r2SCAN-D4//ωB97X-D3(BJ) run on reactant complex of the gas-phase reaction HfCpCl3 + Si(OH)2(OSiH3)2 → Hf(OSi(OH)(OSiH3)2)Cl3 + CpH, singlet; second reactant: a molecular model of a geminal silanol; surface modeled: silica (remark: not checked against measurements) finished: enthalpy relative to the separated reactants at 298 K = -59.6 kJ mol⁻¹
HSE06 run on amorphous HfO2 on amorphous SiO2 (model 2), O atom (bonded to 3 Hf at 1.95 to 2.25 Å; 4.6 Å into the amorphous HfO2 from the interface) in a stack (remark: one small model of the interface) finished: oxygen partial atomic charge (IAO scheme, ground state) = -0.77 e
ωB97M-V//ωB97X-D3(BJ) run on gaseous ZnMe(OAc), name: (acetato)(methyl)zinc (remark: not checked against measurements) finished: ionisation energy (vertical) = 10.29 eV, first adiabatic ionization energy = 9.61 eV
DD-RSH-CAM + a hydrogenic model with r2SCAN's band mass run on InAs (indium arsenide), Sn_In (remark: spin-orbit coupling matters here, and is left out; this method missed its lab check) finished: ε(0/+1) − Ev = 0.53 eV, Ec − ε(0/+1) = 0.00 eV
HSE06 run on O vacancy near the interface of a HfO₂ and SiO₂ bilayer on Si(110), HfO₂ outermost, 0.3 Å into the amorphous SiO2 from interface 1, the upper (110) face of Si against SiO2, total charge 0, reaction: Si-Si + H2 → Si-H + H-Si (remark: one path at one site in one model; not checked against measurements) finished: EIS − E(site⁰) − E(H₂, gas) = 0.09 eV, apparent reaction barrier measured from the isolated neutral site and gaseous H₂ = 1.21 eV, EFS relative to neutral site + H₂(g) = -1.15 eV
r2SCAN+rVV10 run on bare (110) face of tungsten, tetrakis(dimethylamido)zirconium adsorbed on a full inhibitor layer of acetylacetone (enol) (bound by Hacac → C5H7O2* + ½ H2; 2.7 per nm²), 1.48 nm² cell finished: shortest zirconium–hydrogen distance, from the molecule to an inhibitor = 3.18 Å, precursor Zr height relative to the top of the undisturbed layer (highest heavy atom) = 3.6 Å, Q_Bader(adsorbate) = 0.02 e
rev-vdW-DF2 on r2SCAN+rVV10 geometries run on hydrogenated amorphous silicon carbide (a-SiC:H, 42 at.% H, Si₄₀C₄₄H₆₀ cell), reaction Si-Si + NH3 → Si-NH2 + H-Si of one molecule with one Si-Si bond, at one 2.33 Å bond picked as typical, with the attacked Si bonded to 1 H, 1 C and 2 Si, and the leaving Si to 3 C and 1 Si at angles of 99°, 103° and 114° to the bond (remark: barely checked against measurements; the glass is a bond-switching model; probably about 0.2 eV too low, to judge by coupled cluster on molecules) finished: E(TS) − E(free molecule) − E(empty glass) = 2.76 eV
HISS run on a Si dangling bond (backed by three O) with added S near the interface of SiO2 on Si(001), 3.1 Å into the amorphous SiO2 from interface 1 (remark: one site in one model; the site was built around H, so may be tight; a lower structure may be missing; not checked against measurements) finished: passivation reaction energy (negative if exothermic) exchanging atoms with orthorhombic S8 (Fermi level at mid-gap of Si) = -1.53 eV, passivation reaction energy (negative if exothermic) from H2S, releasing H2 (Fermi level at mid-gap of Si) = -1.03 eV
RPBE-D3//r2SCAN+rVV10 run on TiCl₄ over fluorinated c-In₂O₃(111) (bixbyite, 10.1 F per nm²), coverage 0.56 per nm², intact (remark: not checked against measurements; distant slab atoms move, so it may depend on the cell's size; one of several forms of this termination; at best metastable, as a reacted form is lower in r2SCAN+rVV10; a bond of the surface opens) finished: adsorption energy (negative if bound) = -1.12 eV
ωB97M-V/C-PCM//B3LYP-D4 run on H₃PO₄-assisted hydrolysis of the Si–O bond in the SiO₂ cluster model Si(OH)₂F-OSiH₃ in aqueous solution, 3 further explicit waters, etchant at 1 mol/L, associative path (remark: this method missed its lab check) finished: activation free energy at 25 °C (largest rise from the reactants or any earlier minimum) = 62.4 kJ mol⁻¹, lg(k/s⁻¹) per bond from Eyring theory at 25 °C and c(etchant) = 1 mol/L = 1.9
HSE06 run on single H trapped at an O vacancy in amorphous In–Ga–O with an In:Ga cation ratio of 2:1, mean over sites (remark: a learned potential made the glass; not checked against measurements) finished: ΔE_fill per H from H₂ gas, empty vacancy q = 0, filled vacancy q = +1, EF at CBM (negative = energetically favourable) = -0.65 eV, ΔE_fill per H from H₂ gas, empty vacancy q = +2, filled vacancy q = +1, EF at CBM (negative = energetically favourable) = 0.07 eV
r2SCAN+rVV10 run on Si(111) surface with each topmost Si atom bonded to one F atom, etch step (*Si)2SiF2 + H2O(g) → (*Si)SiF2(OH) + *SiH (H2O breaking the Si-Si back bond; once the site has reacted with 1 F2), 1.15 nm² cell (remark: not checked against measurements; an adsorbed atom starts beneath the surface) finished: E_ads = E(surface + reactant) − E(surface) − E(reactant) = -0.39 eV, product energy relative to the separated reactants at the best site found = -1.04 eV
r2SCAN+rVV10 run on HfO₂ + 3.12 at.% Sr (cation basis), orthorhombic Pbca, antipolar, with 1.56% of O sites empty to balance the dopant charge, clamped to the polar phase's (111) plane at -2% biaxial strain, in its own lowest orientation, one quasi-random Hf31SrO63 cell finished: volume per cation = 32.50 Å^3, half the trace of the in-plane stress tensor (tensile positive) = -7.3 GPa
ωB97X-D3(BJ) run on gas-phase reaction MoO2Br2 + SiCl(OSiH3)3 → MoO(OSi(OSiH3)3)Br2Cl, second reactant: a molecular model of a chloride; surface modeled: silica (remark: the new group bends back onto the metal, which a surface may not allow) finished: net atomic charge of Mo in the product from Hirshfeld population analysis = 0.84 e, partial charge on the reaction-site silicon of the product (Hirshfeld) = 0.59 e
rev-vdW-DF2//r2SCAN+rVV10 run on bare (0001) face of cobalt, reaction [C6H5N]H* + CoCp2 → [C6H5N]Co(C5H5)* + CpH (CoCp2 = bis(cyclopentadienyl)cobalt) at a full inhibitor layer of aniline (bound by aniline → C6H6N* + ½ H2; 2.0 per nm²), 1.47 nm² cell (remark: not checked against measurements; a spectator ligand has slipped on or left its metal; its electronic state is in doubt) finished: energy barrier with respect to the adsorbed state = 1.74 eV
rev-vdW-DF2 run on one Co dopant at a first-layer Ir lattice site of the Ir(111) slab (remark: this method missed its lab check on pure metals) finished: ΔE_subst with ferromagnetic Co(s) as source and Ir(s) as sink = 0.19 eV, segregation energy E_seg with respect to the same type of site at a depth of 4.4 Å (negative if this site is favoured) = 0.00 eV
LAK on r2SCAN geometries run on low-density a-InGaZnO₄ (ρ = 5.24 g/cm³), O atom (bonded to 2 In and 2 Zn; 3.50 Å from the defect) at an O vacancy holding one H (charge +1; as H on metal; the missing O was bonded to 2 In, 1 Ga and 1 Zn; nearest metals Ga at 1.8 Å, Zn at 2.0 Å, In at 2.5 Å, In at 3.1 Å and In at 3.7 Å) (remark: such values missed their lab check; a learned potential made the glass; the sign means little, as η is near 1) finished: ¹⁷O quadrupole coupling C_Q (eQV_zz/h) = -1.13 MHz
HSE06 on r2SCAN geometries run on a-InGaZnO (In:Ga:Zn = 2:2:1), O atom (bonded to 1 In and 2 Ga; 3.45 Å from the defect) at interstitial H (charge +1; as a hydroxyl; nearest metals Ga at 2.3 Å, Ga at 2.3 Å, Zn at 2.4 Å, Zn at 2.5 Å and In at 2.6 Å) (remark: such values missed their lab check; a learned potential made the glass; includes a lasting rearrangement of the glass) finished: ¹⁷O quadrupole coupling C_Q (eQV_zz/h) = 5.95 MHz
PBEsol + Kubo-Greenwood run on Mo₅Si₃ (pentamolybdenum trisilicide) [I4/mcm], random substitution of silicon by molybdenum, 6.2 per 100 lattice sites, or 17% of the Si sites, atoms at rest, averaged over directions (remark: not checked against measurements; may be somewhat high, as the method gives the perfect crystal a resistivity too) finished: electrical resistivity in the T → 0 limit = 118 uOhm cm, residual resistivity per unit defect concentration = 19 μΩ cm per % of sites
r2SCAN run on amorphous In-Ga oxide (In:Ga = 1:1), O atom (bonded to 1 In and 2 Ga; 2.75 Å from the defect) at interstitial H (charge -1; as H on metal; nearest metals Ga at 1.7 Å, Ga at 2.2 Å, In at 2.3 Å, In at 2.9 Å and Ga at 3.1 Å) (remark: not checked against measurements; a learned potential made the glass; usually not the lowest form at this charge; includes a lasting rearrangement of the glass; without the cell's charged background, about 0.2 eV higher per unit of positive charge; with the core hole its sign may differ) finished: initial-state O 1s core-level binding energy shift relative to the O average in the defect-free film = -0.01 eV, initial-state oxygen 1s core-electron binding energy minus that of the same atom without the defect = -0.09 eV
HSE06 run on α-aluminum oxide [R-3c], v_Al-Hᵢ, charge 0, spin 1, about C1 symmetry, nucleus: O with 4 Al at 1.87 to 2.01 Å, 2.5 Å from the atom with the most spin (remark: the ground state is unsure) finished: ¹⁷O A-tensor eigenvalue of smallest magnitude = 0.86 MHz, intermediate-magnitude principal value of the ¹⁷O hyperfine tensor = 0.92 MHz, oxygen-17 hyperfine interaction tensor eigenvalue farthest from zero = -26.5 MHz, core correction A1c to the ¹⁷O Fermi-contact hyperfine coupling = 7.51 MHz
ωB97M-V//ωB97X-D3(BJ) run on reaction B(OH)⁺(g) → B⁺(g) + OH(g) (remark: not checked against measurements) finished: ΔE_diss(0 K) = 5.36 eV
r2SCAN+rVV10 run on OH-terminated α-cristobalite SiO₂(101) with 4.9 single Si-OH groups per nm², loss peak (mostly the O-H stretch of OH bonded to Si; the lower in wavenumber of 2 such) in the infrared difference spectrum (after less before, reacting groups only, field normal to the surface, 20 cm-1 line width) of the step O-SiH2I* + H2O → O-SiH2(OH)* + HI (earlier: SiH2I2 binds at O-H and loses I as HI), 1.6 nm² cell (remark: such values missed their lab check in r2SCAN+rVV10; the product may have lower forms) finished: harm. freq. = 3694 cm-1
r2SCAN-D4//ωB97X-D3(BJ) run on gas-phase dissociative ionization e⁻ + TaMe5 → TaMe4 + CH3⁺ + 2 e⁻ (remark: not checked against measurements; a structure keeps a stray imaginary mode) finished: minimum energy thermochemically required for the reaction at 0 K = 12.40 eV